According to HSE06 hybrid DFT, rhombohedral TiTa3Nb2N6 (space group R32) has a near-Fermi-level density of states (DOS, window half-width ≈ 0.4 eV) of 0.223 states/eV per atom.
At the GAM level, TiRe3S5Te3 (space group P3m1) shows a near-Fermi-level density of states (DOS, window half-width ≈ 0.4 eV) of 0.832 states/eV per atom.